HSE06 predicts that AlInO3 (space group No. 62) has a calculated minimum vertical gap between the valence and conduction bands of 4.40 eV, a calculated Eg^SOC of 4.40 eV, a crystallographic density Dx of 5.32 g/cm^3 and an energy above the convex hull of competing phases of 9 meV atom⁻¹. HSE06 gives Sn2SiSe4 (space group No. 19) a calculated minimum vertical gap between the valence and conduction bands of 2.04 eV and a calculated Eg^SOC of 1.90 eV. HSE06 predicts that LiAgF6 (space group R-3) has a calculated minimum vertical gap between the valence and conduction bands of 3.37 eV and a calculated Eg^SOC of 3.36 eV. HSE06 predicts that ordered NaIn0.5Ga0.5Te2 (space group No. 121) has a calculated minimum vertical gap between the valence and conduction bands of 1.26 eV and a calculated Eg^SOC of 0.99 eV.